{"compound": "hydroxylated (101) face of α-cristobalite SiO₂ with 4.9 OH nm⁻² present as single silanols", "system": "band of the bend of CH bonded to two C and Ru (mixed with the C-C stretch of CH bonded to two C and Ru; the 4th highest in wavenumber of 5 such; 2 modes per cell) at the reacting site after the step O-H* + Ru(EtCp)(dmpd) → O-Ru(EtCp)* + Hdmpd (dmpd = 2,4-dimethylpentadienyl), 1.6 nm² per periodic cell", "method": "r2SCAN+rVV10", "remark": "the product may have lower forms", "portion of the band attributable to the stated motion [%]": 60}
{"compound": "(2×1)-reconstructed Si(100) surface with each dimer capped by one NH₂ and one H and all NH₂ on the same side of the row", "system": "band of the rock of NH2 bonded to Si (mixed with the rock of CH3 bonded to Si; 2 modes per cell) at the reacting site after the step N-H* + SiMe3(NMe2) → N-SiMe3* + HNMe2, 1.2 nm² per periodic cell", "method": "r2SCAN+rVV10", "remark": "the product may have lower forms", "portion of the band attributable to the stated motion [%]": 79}